Computed values

We ran r²SCAN on Sn₅Sr₄Si₂ (space group P2/m, No. 10) and found that its ε″ (interband, 3 eV) is 11 and its ε″ (interband, 5 eV) is 6.1.